1. Mo(110) (clean surface), Cl atom (in Cl3Si; bonded to Si) of the adsorbed product of the step SiCl4 → SiCl3* + Cl*, coverage = 0.89/nm2: r²SCAN on r²SCAN+rVV10 geometries (remark: the product may have lower forms) Bader effective charge of chlorine in the ground state -0.74 e